Compound; System; Functional; Remark; Result
loss of one Br atom from adsorbed TiBr2 to the surface, forming TiBr* and Br*, on Si-terminated TiSi2 (C54) (111); -; optB88-vdW//rev-vdW-DF2; this method puts whole depositions too far uphill; ΔrE for separately adsorbed species 0.17 eV
the reaction Al(Me-amd)(CH3)* → Al(Me-amd)* + CH3* on Ni(111); Me-amd: N,N'-dimethylacetamidinate; RPBE//rev-vdW-DF2; this method puts whole depositions too far uphill; ΔrE for separately adsorbed species -0.75 eV
the reaction cyclo[C(CH2CH3)(SiH3)CHCHCHCH]* → cyclo[C(CH2CH3)(SiH2)CHCHCHCH]* + H* on Ni/Si-terminated NiSi(010) (axes b < a < c); -; RPBE//rev-vdW-DF2; not checked against measurements; ΔrE for separately adsorbed species -0.46 eV
TiN(100) (clean surface); "reaction triazole → C2H2N3* + H* (by N-H scission, with the H going to the surface's N; triazole = 1,2,4-triazole), 1.16 nm² supercell"; optB88-vdW//r2SCAN+rVV10; not checked against measurements; energy change from isolated reactants to adsorbed products, surface annealed -1.25 eV